When HfZr2S3Se3 in Cm is calculated with BEEF-vdW (remark: doubtful: it includes the strain energy of another functional's geometry), the energy relative to the composition-weighted average of HfSSe and ZrSSe in their Cm forms is -0.439 meV/atom.